Calculated properties

formula	space group	system	method	remark	formation energy for EF in the middle of the band gap [eV]
AgBO2	Cc	O self-interstitial, at the chemical potentials of the host's decomposition phases	r2SCAN with HSE06 band edges	further charges may be stable	0.09
GaS	R-3m	O-for-S substitution, at the chemical potential limit most favorable to the defect	r2SCAN+rVV10 with HSE06 band edges	-	0.71